DFT results

Q: What does r²SCAN give for a regular Si atom (as a self-trapping site) near the interface of amorphous HfO2 on amorphous SiO2 (2.2 Å into the amorphous SiO2 from interface 1, at a site bonded to 4 O) (remark: one site in one model; shallow levels aren't counted; a charge that is stable in HSE06 wasn't tried in r2SCAN)?
A: The stable charge state q for any E_F in the a-HfO2 gap is 0.00 e.